{"compound": "Ca5Ga4Ge (calcium gallium germanide)", "space_group": "P4/mmm", "method": "GGA-PBEsol", "calculated band gap [eV]": 0.0}
{"compound": "NiSeO", "space_group": "P2_13", "method": "SCAN", "density of states within about 0.4 eV of the Fermi level [states/eV per atom]": 0.642}
{"compound": "intermetallic WCu5", "space_group": "Amm2", "method": "PET-OMat-S (machine-learned potential)", "volume [Å³ per atom]": 13}
{"compound": "ordered In0.5Ga0.5AlO3", "space_group": "Cm", "method": "GGA-PBEsol", "bulk modulus [GPa]": 107}
{"compound": "intermetallic Ca3RhCu", "space_group": "P2_1/m", "system": "(100)-plane biaxial strain: -0.8%", "method": "GGA-PBEsol", "remark": "doubtful", "density of states within about 0.2 eV of the Fermi level [states/eV per atom]": 0.369}
{"compound": "wurtzite zinc oxide", "space_group": "P6_3mc", "system": "(10-10)-plane biaxial strain: +1.2%", "experiment": "unstrained ZnO (wurtzite, P63mc): hole mass = 0.59 m_e", "method": "GGA-PBEsol", "hole mass (harmonic mean over directions) [m_e]": 0.414, "energy relative to the unstrained cell [meV/atom]": 1.470, "mean in-plane stress, positive in tension [GPa]": 2.205}
{"compound": "intermetallic V3Co", "space_group": "P6_3/mmc", "method": "LDA", "density of states within about 0.2 eV of the Fermi level [states/eV per atom]": 1.365}
{"compound": "C28H30O2S2", "space_group": "P-1", "system": "external pressure of 1.5 GPa", "method": "HSE06+D3(BJ)", "calculated band gap [eV]": 1.3}
{"compound": "Mn2CoSi", "space_group": "F-43m", "method": "rSCAN", "volume [Å³ per atom]": 12}
{"compound": "intermetallic Cu2In3Bi", "space_group": "Fmm2", "method": "r²SCAN", "volume [Å³ per atom]": 21}
{"compound": "4H-tin disulfide", "system": "uniaxially strained by -1% along [11-20]", "experiment": "unstrained SnS2 (P-3m1): refractive index = 2.16 (at 589 nm, least principal value)", "method": "r2SCAN+D3(BJ)", "onset of strong absorption (10 per μm) [eV]": 2.814, "reflectance at 589 nm [%]": 25.37, "refractive index at 589 nm": 3.029, "extinction coefficient at 589 nm": 0.023, "refractive index at 193 nm": 2.521, "extinction coefficient at 193 nm": 2.396}
{"compound": "BaMgO2 (barium magnesium oxide)", "space_group": "P4/mmm", "method": "HSE", "calculated band gap [eV]": 1.5}
{"compound": "C4H10N2S4", "space_group": "P2_1/c", "system": "external pressure of 2 GPa", "method": "r2SCAN+D4", "calculated band gap [eV]": 0.4}
{"compound": "half-Heusler ZrPdPb", "method": "GGA-PBEsol", "remark": "doubtful", "static dielectric constant": 26}
{"compound": "Hf2Cu2PbSiAs2", "space_group": "P-4m2", "method": "r2SCAN+SOC", "density of states within about 0.2 eV of the Fermi level [states/eV per atom]": 0.116}
{"compound": "In8Ge3 (indium germanide)", "space_group": "C2/m", "method": "optB88-vdW", "remark": "doubtful: the k-mesh, or the interpolation on it, may be too coarse", "density of states within about 0.4 eV of the Fermi level [states/eV per atom]": 0.434}
{"compound": "Ti2NbSiGe5", "space_group": "C2", "method": "PET-OMAD-S (machine-learned potential)", "remark": "without LO-TO splitting", "highest zone-center phonon [cm⁻¹]": 325}
{"compound": "Mn4NbPtC2 (manganese niobium platinum carbide)", "space_group": "Immm", "method": "MACE-MPA-0 (machine-learned potential)", "formation energy [eV per atom]": -0.2}
{"compound": "intermetallic NbWCo3", "space_group": "Cc", "method": "r²SCAN", "volume [Å³ per atom]": 13}
{"compound": "W2TiS2Se2Te2", "space_group": "P3m1", "method": "PBEsol+SOC", "density of states within about 0.2 eV of the Fermi level [states/eV per atom]": 0.481, "largest spin moment on one atom [μB]": 0.127, "largest orbital moment on one atom, in size [μB]": 0.060}
{"compound": "Mg2Cd3ZnS6 (magnesium cadmium zinc sulfide)", "space_group": "P2/m", "system": "uniaxially strained by -2% along [001]", "method": "r²SCAN", "energy relative to the unstrained cell [meV/atom]": 2.572, "uniaxial stress, positive in tension [GPa]": -1.947}
{"compound": "CsLuZnF6 (cesium lutetium zinc fluoride)", "space_group": "P312", "system": "in the CsScZnF6 lattice", "method": "PET-MAD-S 1.6+D3(BJ) (machine-learned potential)", "elastic constant C44 [GPa]": 15.84, "Poisson's ratio (Hill average)": 0.402, "longitudinal speed of sound in a polycrystal [km/s]": 3.398, "transverse speed of sound in a polycrystal [km/s]": 1.377, "elastic Debye temperature [K]": 176.0}
{"compound": "In6GaP7 (indium gallium phosphide)", "space_group": "R3", "method": "LDA", "volume [Å³ per atom]": 24}
{"compound": "ordered In0.8Al0.1Ga0.1P0.6As0.4", "space_group": "C2", "method": "r²SCAN", "formation energy [eV per atom]": -0.4}